hexagonal TiMoN₂ in P6̄m2, no. 187, neutral Ti-on-Mo antisite defect (Ti_{Mo}), 36-atom cell, from the pure elements by PET-OMat-S (machine-learned potential) => energy of formation -2.51 eV